DFT results

Crystal	Symmetry	Functional	Formation energy from the elements [eV atom⁻¹]
Sn4BiSb5	I4/mmm, #139	r2SCAN+rVV10	0.01